Computed values

## orthorhombic Zr₃IrC (Cmcm, orthorhombic)
r2SCAN meta-GGA results
remark: metallic, and in good metals electrons carry most of the heat
bulk over shear modulus: 2.37
longitudinal sound speed: 5.37 km/s
transverse sound speed: 2.79 km/s
mean sound speed: 3.12 km/s
Debye temperature: 359 K
minimum lattice thermal conductivity: 0.91 W/(m K)

## triclinic Tl₂RuCl₂F₄ (P1̄, triclinic)
r2SCAN meta-GGA results
nearest neighbours (Ru–F): 1.89 Å
nearest neighbours (Ru–Cl): 2.34 Å
nearest neighbours (Tl–F): 2.74 Å

## rhombohedral Na₄ErY₃Se₈ (R3̄m, rhombohedral)
r2SCAN+rVV10 results
remark: 4f levels left out
calculated band gap: 2.20 eV

## monoclinic MnNbPdSe₄ (Cm, monoclinic)
r2SCAN meta-GGA results
nearest neighbours (Nb–Se): 2.50 Å
nearest neighbours (Pd–Se): 2.54 Å
nearest neighbours (Mn–Se): 2.62 Å

## tetragonal CuZnSi₄O₁₀ (P4/ncc, tetragonal)
HSE06 hybrid DFT results
calculated band gap: 4.37 eV

## CaFeInO4 (Cmcm)
r2SCAN+U results
calculated band gap: 2.09 eV

## monoclinic Ag₂NiBr₆ (P2₁/c, monoclinic)
r2SCAN+U+rVV10 results
magnetic moment: 0.00 μB/atom

## BaRhSbO6 (P312)
r2SCAN meta-GGA results
quadrupole coupling size (O): 4.79 MHz
highest NQR line (O): 1.30 MHz